gaseous InF(OH) (name: fluoro(hydroxo)indium) was studied in ωB97M-V without VV10//ωB97X-D3(BJ) (remark: not checked against measurements), where its mean static electronic polarizability equals 6.77 Å³.

gaseous AlMe(NH2)2 (name: diamido(methyl)aluminium) was studied in ωB97M-V without VV10//ωB97X-D3(BJ) (remark: not checked against measurements), where its mean static electronic polarizability equals 8.50 Å³.

Within ωB97M-V without VV10//ωB97X-D3(BJ), gaseous Co(acac)2 (name: bis(acetylacetonato)cobalt) (remark: not checked against measurements) is found to have a mean static electronic polarizability of 24.9 Å³.

gaseous Ir(C5Me5)(CO)2 (name: dicarbonyl(pentamethylcyclopentadienyl)iridium) was studied in ωB97M-V without VV10//ωB97X-D3(BJ) (remark: not checked against measurements), where its mean static electronic polarizability equals 26.5 Å³.